First-principles data

gaseous Ga(EtCp)Me, name: (ethylcyclopentadienyl)(methyl)gallium; binary-encounter-Bethe (BEB) theory on Hartree-Fock orbitals with an ωB97M-V threshold (remark: this method missed its lab check); peak total electron-impact ionization cross section 22.3 Å²
gaseous Nb(NH2)5, name: pentaamidoniobium; binary-encounter-Bethe (BEB) theory on G0W0 levels//ωB97X-D3(BJ) (remark: not checked against measurements); peak total electron-impact ionization cross section 21.1 Å²; electron energy at the peak of the ionization cross section 74 eV
gaseous SiClBr2, name: dibromochlorosilyl radical; binary-encounter-Bethe (BEB) theory on Hartree-Fock orbitals with an ωB97M-V threshold (remark: this method missed its lab check); peak total electron-impact ionization cross section 13.5 Å²
gaseous TeF4, name: tellurium tetrafluoride; binary-encounter-Bethe (BEB) theory on G0W0 levels//ωB97X-D3(BJ) (remark: this method missed its lab check); peak total electron-impact ionization cross section 8.35 Å²
gaseous RuH3, name: ruthenium trihydride; binary-encounter-Bethe (BEB) theory on G0W0 levels//ωB97X-D3(BJ) (remark: not checked against measurements); peak total electron-impact ionization cross section 8.27 Å²; electron energy at the peak of the ionization cross section 68 eV
gaseous Co(CO)2(NO)(NCMe), name: (acetonitrile)dicarbonyl(nitrosyl)cobalt; binary-encounter-Bethe (BEB) theory on G0W0 levels//ωB97X-D3(BJ) (remark: not checked against measurements; spin-contaminated); peak total electron-impact ionization cross section 20.4 Å²; electron energy at the peak of the ionization cross section 93 eV
gaseous Cu(nacnac)(OH2), name: aqua(N,N'-dimethyl-2,4-pentanediiminato)copper; binary-encounter-Bethe (BEB) theory on Hartree-Fock orbitals with an ωB97M-V threshold (remark: not checked against measurements); peak total electron-impact ionization cross section 26.6 Å²; electron energy at the peak of the ionization cross section 84 eV
gaseous InCl(NMe3), name: chloro(trimethylamine)indium; binary-encounter-Bethe (BEB) theory on G0W0 levels//ωB97X-D3(BJ) (remark: this method missed its lab check); peak total electron-impact ionization cross section 19.9 Å²